DFT results

Al2LaPt3 (No. 191) | r2SCAN | softest optical mode frequency at q = 0 (negative if unstable): 12.28 cm^-1